When Ba5Mg (space group P4/mmm) is calculated with r2SCAN meta-GGA (remark: metallic, and in good metals electrons carry most of the heat), the bulk over shear modulus is 1.44, the longitudinal sound speed is 2.40 km/s, the transverse sound speed is 1.44 km/s, the mean sound speed is 1.59 km/s, the Debye temperature is 122 K and the minimum lattice thermal conductivity is 0.19 W/(m K).

We ran r2SCAN meta-GGA on Ti5Fe4Ru (space group P4/mmm) (remark: metallic, and in good metals electrons carry most of the heat) and found that its bulk over shear modulus is 1.82, its longitudinal sound speed is 7.13 km/s, its transverse sound speed is 4.01 km/s, its mean sound speed is 4.47 km/s, its Debye temperature is 565 K and its minimum lattice thermal conductivity is 1.5 W/(m K).

We ran r2SCAN+rVV10 on ZrSeS (space group Pmn2_1) and found that its bulk over shear modulus is 1.71, its longitudinal sound speed is 3.68 km/s, its transverse sound speed is 2.11 km/s, its mean sound speed is 2.34 km/s, its Debye temperature is 240 K and its minimum lattice thermal conductivity is 0.52 W/(m K).

When La5Ge3N (space group I4/mcm) is calculated with r2SCAN meta-GGA (remark: metallic, and in good metals electrons carry most of the heat), the bulk over shear modulus is 1.33, the longitudinal sound speed is 3.85 km/s, the transverse sound speed is 2.36 km/s, the mean sound speed is 2.61 km/s, the Debye temperature is 256 K and the minimum lattice thermal conductivity is 0.52 W/(m K).

When AuAlTe2 (space group Pccm) is calculated with r2SCAN+rVV10, the bulk over shear modulus is 1.75, the longitudinal sound speed is 2.35 km/s, the transverse sound speed is 1.34 km/s, the mean sound speed is 1.48 km/s, the Debye temperature is 141 K and the minimum lattice thermal conductivity is 0.28 W/(m K).

We ran r2SCAN meta-GGA on Sc2VB6 (space group P6/mmm) (remark: metallic, and in good metals electrons carry most of the heat) and found that its bulk over shear modulus is 0.92, its longitudinal sound speed is 11.2 km/s, its transverse sound speed is 7.45 km/s, its mean sound speed is 8.14 km/s, its Debye temperature is 1156 K and its minimum lattice thermal conductivity is 3.3 W/(m K).

We ran r2SCAN+U on Ca2CrVO7 (space group Cm) and found that its bulk over shear modulus is 2.63, its longitudinal sound speed is 6.27 km/s, its transverse sound speed is 3.15 km/s, its mean sound speed is 3.53 km/s, its Debye temperature is 430 K and its minimum lattice thermal conductivity is 1.2 W/(m K).

We ran r2SCAN meta-GGA on LaSc5Ru6 (space group Immm) (remark: metallic, and in good metals electrons carry most of the heat) and found that its bulk over shear modulus is 2.34, its longitudinal sound speed is 5.29 km/s, its transverse sound speed is 2.76 km/s, its mean sound speed is 3.09 km/s, its Debye temperature is 358 K and its minimum lattice thermal conductivity is 0.91 W/(m K).

We ran r2SCAN meta-GGA on scheelite-type silver periodate and found that its bulk over shear modulus is 3.55, its longitudinal sound speed is 3.52 km/s, its transverse sound speed is 1.59 km/s, its mean sound speed is 1.80 km/s, its Debye temperature is 221 K and its minimum lattice thermal conductivity is 0.64 W/(m K).

When CaAu2In (space group Fm-3m) is calculated with r2SCAN meta-GGA (remark: metallic, and in good metals electrons carry most of the heat), the bulk over shear modulus is 3.82, the longitudinal sound speed is 3.02 km/s, the transverse sound speed is 1.33 km/s, the mean sound speed is 1.50 km/s, the Debye temperature is 161 K and the minimum lattice thermal conductivity is 0.41 W/(m K).

We ran r2SCAN meta-GGA on Tm2FeC4 (space group Ibam) (remark: metallic, and in good metals electrons carry most of the heat) and found that its bulk over shear modulus is 2.18, its longitudinal sound speed is 5.55 km/s, its transverse sound speed is 2.96 km/s, its mean sound speed is 3.31 km/s, its Debye temperature is 427 K and its minimum lattice thermal conductivity is 1.2 W/(m K).

When V6SnSi (space group Pm-3) is calculated with r2SCAN meta-GGA (remark: metallic, and in good metals electrons carry most of the heat), the bulk over shear modulus is 2.59, the longitudinal sound speed is 6.47 km/s, the transverse sound speed is 3.26 km/s, the mean sound speed is 3.66 km/s, the Debye temperature is 453 K and the minimum lattice thermal conductivity is 1.3 W/(m K).

When KCu3O2(AsO4)2 (space group C2/m) is calculated with r2SCAN meta-GGA, the bulk over shear modulus is 2.70, the longitudinal sound speed is 4.23 km/s, the transverse sound speed is 2.11 km/s, the mean sound speed is 2.37 km/s, the Debye temperature is 299 K and the minimum lattice thermal conductivity is 0.84 W/(m K).

We ran r2SCAN meta-GGA on Ca3Y5Se8 (space group R-3m) (remark: metallic, and in good metals electrons carry most of the heat) and found that its bulk over shear modulus is 1.63, its longitudinal sound speed is 5.04 km/s, its transverse sound speed is 2.93 km/s, its mean sound speed is 3.25 km/s, its Debye temperature is 333 K and its minimum lattice thermal conductivity is 0.72 W/(m K).

We ran r2SCAN+rVV10 on In3Se2S2 (space group C2/m) (remark: metallic, and in good metals electrons carry most of the heat) and found that its bulk over shear modulus is 2.70, its longitudinal sound speed is 3.55 km/s, its transverse sound speed is 1.77 km/s, its mean sound speed is 1.98 km/s, its Debye temperature is 195 K and its minimum lattice thermal conductivity is 0.43 W/(m K).

When Cs2NaScSb2 (space group Ibam) is calculated with r2SCAN+rVV10, the bulk over shear modulus is 2.27, the longitudinal sound speed is 2.79 km/s, the transverse sound speed is 1.47 km/s, the mean sound speed is 1.65 km/s, the Debye temperature is 145 K and the minimum lattice thermal conductivity is 0.28 W/(m K).